DFT (LDA) gives a (100)-oriented surface of BaPtSi₃ (barium platinum silicide) (space group I4mm) (6.6 Å film) (remark: doubtful) a density of electronic states g(E) within roughly 0.2 eV on either side of the Fermi level of 0.511 states/eV per atom.
DFT-PBEsol gives neutral Ir on the P site in BaIr₂P₂ (barium iridium phosphide) (space group I4/mmm) (25-atom cell, from the pure elements) a defect formation energy of 1.62 eV.
DFT-PBE predicts that Ca₃GaAl₂Sb (calcium gallium aluminum antimonide) (space group Imm2) has a volume per atom of 27.0 Å3/atom.
DFT-PBE gives GaAl₃As₄ (gallium aluminum arsenide) (space group P2/m) a density of electronic states g(E) within roughly 0.4 eV on either side of the Fermi level of 0.323 states/eV per atom.